a-InGaZnO4 at a low density of 5.53 g/cm³, O atom (bonded to 1 In, 1 Ga and 2 Zn; 3.17 Å from the defect) at an O vacancy (charge +2; the missing O was bonded to 2 In, 1 Ga and 1 Zn; nearest metals Zn at 2.2 Å, In at 2.5 Å, In at 2.6 Å, Ga at 3.0 Å and Ga at 3.3 Å) by r²SCAN (remark: not checked against measurements; a learned potential made the glass; includes a lasting rearrangement of the glass; without the cell's charged background, about 0.2 eV higher per unit of positive charge; with the core hole its sign may differ) -> initial-state O 1s binding-energy shift (relative to its element's mean in the defect-free film) 0.83 eV, initial-state O 1s binding-energy shift (relative to the same atom without the defect) 0.29 eV